With r2SCAN, we obtain for CrLiSi₂O₆ pyroxene (space group C2/c) an E_f of -2.79 eV per atom.

Calculations on AlGaTe₅ (space group I-4) with r²SCAN+rVV10 yield a density of 5.50 g cm⁻³ and a cohesive energy of 3.09 eV per atom.

With G0W0 from r²SCAN, we obtain for Li2WO4·H2O (space group P2/c) a calculated Eg,dir − Eg (G0W0, no excitonic effects) of 0.06 eV.

With r²SCAN+U, we obtain for Li₃Co₂P₃O₁₁ (space group P1) a cell volume per atom of 12.1 A^3/atom.